Computed values

compound; symmetry; method; mean atomic volume [Å³ per atom]
PdLaGe; P-6m2; DFT-r2SCAN; 22.7
PrK3Sb2O6; P-3m1; DFT-r2SCAN; 19.8
ZnPd3Mg2; Cmmm; DFT-r2SCAN; 15.0
Cr8FeCu3Se16; P-4m2; DFT-r2SCAN; 20.1
Pd2ZrSr; P4/mmm; DFT-r2SCAN; 22.1
Ga3Nb2Sc4C3; C2/c; DFT-r2SCAN; 16.0
Ca12P5N2; C2/m; r²SCAN+rVV10; 25.7
Zr2In2MnSe6; C2/m; r²SCAN+rVV10; 26.2
HfMnZn11; C2/m; DFT-r2SCAN; 14.6
Al2Fe4C; I4_1/amd; DFT-r2SCAN; 11.3
GaZn6Rh2; C2/m; DFT-r2SCAN; 13.7
SrCu2GeSi; I4mm; DFT-r2SCAN; 17.8
Mg12Ba2Ge7; P-3; DFT-r2SCAN; 22.5
Bi2OSe2; Ibam; DFT-r2SCAN; 24.2
RuHBr4; C2/c; r²SCAN+rVV10; 27.6
Zn2RuSc3; Cmmm; DFT-r2SCAN; 17.7